DFT (LDA) gives Ta5VN6 (P-6) a formation enthalpy of -1.5 eV per atom. PBE+D3 gives trigonal MgZnTe2 (P3m1, trigonal) a formation enthalpy of -0.6 eV per atom.